Calculated properties

We ran HSE06 on r2SCAN geometries on a Ga atom (bonded to 4 O; 3.91 Å from the defect) (the higher in coupling of 2 such) at interstitial H (charge -1; as H on metal; nearest metals Ga at 1.6 Å, Ga at 1.7 Å, Ga at 2.8 Å, Ga at 3.0 Å and Ga at 3.1 Å) in a-GaZnO (Ga:Zn = 5:1) (remark: such values missed their lab check; a learned potential made the glass; usually not the lowest form at this charge) and found that its ⁷¹Ga quadrupolar coupling constant C_Q is 24.3 MHz.
When a Ga atom (bonded to 5 O; to 4 O without the defect; 2.62 Å from the defect) at interstitial H (charge -1; as a hydroxyl; nearest metals Ga at 2.6 Å, Ga at 2.6 Å, Ga at 2.7 Å, Ga at 2.8 Å and Ga at 3.0 Å) in amorphous In-Ga oxide (In:Ga = 1:5) is calculated with HSE06 on r2SCAN geometries (remark: such values missed their lab check; a learned potential made the glass; metals trap two of the electrons, and in HSE06 such forms are almost never as stable as charge +1; includes a lasting rearrangement of the glass), the ⁷¹Ga quadrupolar coupling constant C_Q is 16.0 MHz.
When a Ga atom (bonded to 5 O at 1.85 to 2.16 Å) in amorphous In-Ga-Zn oxide (In:Ga:Zn = 1:4:1) (defect-free, quenched sample 3) is calculated with r²SCAN (remark: such values missed their lab check; a learned potential made the glass), the ⁷¹Ga quadrupolar coupling constant C_Q is -13.0 MHz and the EFG asymmetry parameter η is 0.40.
When a Ga atom (neighbours O at 1.83, 1.89, 1.90 and 1.91 Å; H at 1.74 Å; nearest metal In at 2.90 Å; 1.74 Å from the defect) at interstitial H (charge -1; as H on metal; nearest metals Ga at 1.7 Å, In at 1.9 Å, In at 2.4 Å, Ga at 2.9 Å and Ga at 3.4 Å) in amorphous In-Ga oxide (In:Ga = 1:2) is calculated with r²SCAN (remark: such values missed their lab check; a learned potential made the glass; usually not the lowest form at this charge), the ⁷¹Ga quadrupolar coupling constant C_Q is 18.5 MHz and the EFG asymmetry parameter η is 0.16.
We ran LAK on r2SCAN geometries on a Ga atom (bonded to 4 O; 3.93 Å from the defect) at an O vacancy holding one H (charge -1; as H on metal; the missing O was bonded to 1 Ga and 2 Zn; nearest metals Zn at 1.3 Å, Zn at 2.0 Å, Ga at 2.7 Å, Ga at 3.2 Å and Ga at 3.4 Å) in amorphous Ga-Zn oxide (Ga:Zn = 1:2) (remark: such values missed their lab check; a learned potential made the glass; metals trap two of the electrons, and in HSE06 such forms are almost never as stable as charge +1; the sign means little, as η is near 1) and found that its ⁷¹Ga quadrupolar coupling constant C_Q is -17.0 MHz.
When a Ga atom (bonded to 4 O; 3.41 Å from the defect) at interstitial H (charge -1; as H on metal; nearest metals Ga at 1.6 Å, Ga at 3.3 Å, Ga at 3.4 Å, Ga at 3.5 Å and Ga at 3.5 Å) in amorphous Ga-Zn oxide (Ga:Zn = 2:1) is calculated with LAK on r2SCAN geometries (remark: such values missed their lab check; a learned potential made the glass; usually not the lowest form at this charge), the ⁷¹Ga quadrupolar coupling constant C_Q is -24.8 MHz.
When a Ga atom (bonded to 4 O; 3.22 Å from the defect) at interstitial H (charge -1; as H on metal; nearest metals Zn at 1.6 Å, Zn at 2.0 Å, Zn at 3.2 Å, Ga at 3.2 Å and Zn at 3.5 Å) in a-GaZnO (Ga:Zn = 1:1) is calculated with r²SCAN (remark: such values missed their lab check; a learned potential made the glass; usually not the lowest form at this charge; the sign means little, as η is near 1), the ⁷¹Ga quadrupolar coupling constant C_Q is 17.6 MHz and the EFG asymmetry parameter η is 0.99.
When a Ga atom (bonded to 5 O at 1.85 to 2.07 Å) in a-InGaO (In:Ga = 2:1) (defect-free, quenched sample 5) is calculated with r²SCAN (remark: such values missed their lab check; a learned potential made the glass), the ⁷¹Ga quadrupolar coupling constant C_Q is 13.5 MHz and the EFG asymmetry parameter η is 0.44.
When a Ga atom (bonded to 4 O; 2.56 Å from the defect) at an O vacancy holding two H (charge 0; as two H on metals; the missing O was bonded to 2 In and 2 Ga; nearest metals Ga at 2.2 Å, In at 2.3 Å, In at 2.4 Å, Ga at 2.5 Å and In at 3.4 Å) in amorphous In-Ga-Zn-O (In:Ga:Zn = 2:3:1) is calculated with LAK on r2SCAN geometries (remark: such values missed their lab check; a learned potential made the glass), the ⁷¹Ga quadrupolar coupling constant C_Q is -34.9 MHz.
We ran HSE06 on r2SCAN geometries on a Ga atom (bonded to 4 O; 3.96 Å from the defect) at interstitial H (charge +1; as a hydroxyl; nearest metals Ga at 2.4 Å, Zn at 2.5 Å, In at 2.6 Å, In at 3.1 Å and Zn at 3.1 Å) in amorphous InGaZnO4 generated with a cooling rate of 3 K/ps (remark: such values missed their lab check; a learned potential made the glass) and found that its ⁷¹Ga quadrupolar coupling constant C_Q is 20.5 MHz.
We ran r²SCAN on a Ga atom (bonded to 4 O at 1.84 to 1.88 Å) in a-InGaO (In:Ga = 3:1) (defect-free, quenched sample 6) (remark: such values missed their lab check; a learned potential made the glass) and found that its ⁷¹Ga quadrupolar coupling constant C_Q is -13.9 MHz and its EFG asymmetry parameter η is 0.52.
When a Ga atom (bonded to 4 O at 1.85 to 1.89 Å) in amorphous In-Ga-Zn oxide (In:Ga:Zn = 2:1:3) (defect-free, quenched sample 3) is calculated with HSE06 on r2SCAN geometries (remark: such values missed their lab check; a learned potential made the glass), the ⁷¹Ga quadrupolar coupling constant C_Q is -17.2 MHz.
We ran HSE06 on r2SCAN geometries on a Ga atom (bonded to 5 O at 1.88 to 2.02 Å) in amorphous In-Ga-Zn-O (In:Ga:Zn = 2:1:2) (defect-free, quenched sample 6) (remark: such values missed their lab check; a learned potential made the glass) and found that its ⁷¹Ga quadrupolar coupling constant C_Q is 28.5 MHz.
When a Ga atom (bonded to 4 O; 2.74 Å from the defect) at an O vacancy holding one H (charge +1; as H on metal; the missing O was bonded to 2 In and 1 Ga; nearest metals In at 1.9 Å, In at 2.1 Å, Ga at 2.7 Å, Ga at 3.1 Å and Ga at 3.4 Å) in amorphous In-Ga-Zn-O (In:Ga:Zn = 3:2:1) is calculated with r²SCAN (remark: such values missed their lab check; a learned potential made the glass), the ⁷¹Ga quadrupolar coupling constant C_Q is 23.5 MHz and the EFG asymmetry parameter η is 0.12.
When a Ga atom (bonded to 4 O; 2.85 Å from the defect) at an O vacancy holding one H (charge +1; as H on metal; the missing O was bonded to 1 Ga and 2 Zn; nearest metals Zn at 1.8 Å, Ga at 1.8 Å, Ga at 2.8 Å, Zn at 2.9 Å and Zn at 3.4 Å) in amorphous In-Ga-Zn oxide (In:Ga:Zn = 1:3:6) is calculated with HSE06 on r2SCAN geometries (remark: such values missed their lab check; a learned potential made the glass), the ⁷¹Ga quadrupolar coupling constant C_Q is 13.1 MHz.
When a Ga atom (neighbours O at 1.80, 1.82, 1.82 and 1.88 Å; nearest metal Ga at 2.89 Å; 2.51 Å from the defect) at interstitial H (charge +1; as a hydroxyl; nearest metals Ga at 2.5 Å, Ga at 2.5 Å, Ga at 2.8 Å, Ga at 2.9 Å and Ga at 3.2 Å) in amorphous Ga2O3 is calculated with LAK on r2SCAN geometries (remark: such values missed their lab check; a learned potential made the glass; includes a lasting rearrangement of the glass), the ⁷¹Ga quadrupolar coupling constant C_Q is 20.7 MHz and the EFG asymmetry parameter η is 0.56.